DFT results

Crystal  Space group  Case  Functional  Formation energy [eV]
LaZrN<sub>2</sub>  R-3m  neutral N self-interstitial (N<sub>i</sub>), 28-atom simulation cell, with respect to the elemental phases  MACE-MPA-0 (machine-learned potential)  2.2